Calculated properties

1. InGaZnO<sub>4</sub> (amorphous), O atom (neighbours In at 2.07 Å (which has 5 O), In at 2.14 Å (6 O), In at 2.17 Å (6 O)), defect-free, quenched sample 8, 1 eV broadening, energy scale calibrated to ZnO's measured peak: LAK with a full core hole on r²SCAN geometries (remark: such values missed their lab check; a learned potential made the glass) onset of the O K-edge absorption (where the cross-section reaches 0.25 Mb) 531.22 eV, centroid of the O K-edge absorption (over 528 to 548 eV) 538.11 eV, peak energy of the O K-edge absorption (1st of 2 peaks) 533.0 eV, peak energy of the O K-edge absorption (2nd of 2 peaks) 537.7 eV
2. thermal ALD MoSi<sub>2</sub> (substrate: hexagonal MoSi<sub>2</sub>(10-11), termination: Si, pulse order: MoCl<sub>5</sub>, Si<sub>2</sub>H<sub>6</sub>), doses: 10 Pa for 2 s then 100 Pa for 10 s, with 5 s purges: a mean-field microkinetic model on RPBE//rev-vdW-DF2 (worse than guessing on published processes) (remark: this model missed its lab check; some by-products' volatility is assumed; saturation is unsure, as dense layers rebuild the surface; no growth of MoSi2; that may be false, as this functional puts deposition too far uphill) net Mo growth per cycle (100 °C) -0.018 atoms/nm², net Si growth per cycle (100 °C) -0.036 atoms/nm², net Mo growth per cycle (200 °C) -0.026 atoms/nm², net Si growth per cycle (200 °C) -0.054 atoms/nm²